Computed values

With r2SCAN, we obtain for the (001) facet of Gd₂Tl₃Sn₃ (space group Pmmm) an E_surf of 0.56 J/m^2.
With r2SCAN+rVV10, we obtain for the (110) facet of TiSi₂O₆ (space group C2/c) an E_surf of 0.90 J/m^2.
Calculations on the (110) facet of Ti3P-type Ta₃Si with r2SCAN yield an E_surf of 2.43 J/m^2.
With r2SCAN, we obtain for the (010) facet of Nd₃Ir (space group Pnma) an E_surf of 0.85 J/m^2.
With r2SCAN+rVV10, we obtain for the (010) surface of La3ZnO (space group Cmcm) an E_surf of 0.96 J/m^2.
With r2SCAN+rVV10, we obtain for the (110) facet of TlAuBr₄ (space group C2/c) an E_surf of 0.23 J/m^2.
With r2SCAN+rVV10, we obtain for the (101) facet of Ag₂HgGeTe₂S₂ (space group Fmm2) an E_surf of 0.40 J/m^2.
Calculations on the (107) facet of Cu₃Au₄ (space group I4/mmm) with r2SCAN yield an E_surf of 1.08 J/m^2.
Calculations on the (101) facet of Ag₂ZnGeTe₄ (space group I4̄2m) with r2SCAN yield an E_surf of 0.25 J/m^2.
Calculations on the (404̄1) facet of HfTi₃ (space group P6/mmm) with r2SCAN+rVV10 yield an E_surf of 2.21 J/m^2.
Calculations on the (211) facet of Be₁₅Sn₁₆BP₃₂ (space group P4̄) with r2SCAN yield an E_surf of 0.95 J/m^2.
With r2SCAN, we obtain for the (213̄1) facet of YHgIn (space group P6̄2m) an E_surf of 0.98 J/m^2.